Simulation summary

* Sr4Hf3O10 (Cmce): r2SCAN+SOC valence-band spin splitting 0.00 meV, coefficient α of the SOC-induced valence-band spin splitting 0.00 eV Å, spin splitting ΔCB 0.00 meV, conduction-band spin-splitting constant α 0.00 eV Å
* Ba2HfO6Ru (Fm-3m): r2SCAN magnetic polarization J 0.17 T, spin polarisation at the Fermi level -100 %
* Ga2MgSe3Te (P1): r2SCAN+rVV10 volume per atom 26.8 Å³ per atom
* Ba2S3 (I4_1md): r2SCAN+rVV10 shear modulus of elasticity 17.7 GPa, Young modulus 46.2 GPa, Poisson's ratio (μ) 0.31, density 4.33 g/cm3, B 38.1 GPa, universal anisotropic index 0.88 [measured: density = 4.13 g/cm³ (single crystal, X-ray density, X-ray diffraction)]
* AcThPt2 (R-3m): r2SCAN ε1 at 633 nm -5.4, dielectric loss factor ε″ at 633 nm wavelength 41
* LaIrCu (Imma): r2SCAN volume per atom 18.3 Å³ per atom
* Ga3La4Rh (Pmm2): r2SCAN NN Ga–Ga separation 2.63 Å, first-neighbor distance r(Rh–Ga) 2.68 Å, first-neighbor distance r(La–Rh) 2.78 Å, first-neighbor distance r(La–Ga) 3.14 Å
* Cr2PdS4 (Fd-3m): r2SCAN wavelength of the dip in reflectivity 420 nm, R at the reflectance dip 32 %
* BaBi7Ti6O24 (P1): r2SCAN hole effective mass at 18° from the b axis 2.1 m_0, hole effective mass at 18° from the a axis 5.2 m_0
* As2MoO7 (P2_1/c): r2SCAN+U+rVV10 C11 43.5 GPa, C12 8.0 GPa, C13 26.3 GPa, C22 91.6 GPa, C23 12.8 GPa, C33 56.3 GPa
* C14H12ClIN2O3 (P-1): r2SCAN+rVV10 energy above the hull (EAH) 250 meV atom⁻¹, E_coh 4.98 eV per atom, density 1.95 g/cm3, SOC-corrected formation energy -0.225 eV per atom
* monoclinic celsian Al2BaO8Si2: r2SCAN+SOC r2SCAN band gap with spin-orbit coupling 5.53 eV
* Rb3KAg2Sb2 (Pm): r2SCAN+rVV10 C46 5.1 GPa
* K4Cu4OCl10 (C2/c): HSE06 largest sphere-integrated Cu moment magnitude 0.69 μ_B
* Cr3GaCN (P-3m1): r2SCAN total magnetic moment per atom 0.00 Bohr magnetons per atom
* AsCa4Si (P4/mmm): r2SCAN ρλ along the worst axis 33.5 ×10⁻¹⁶ Ω m²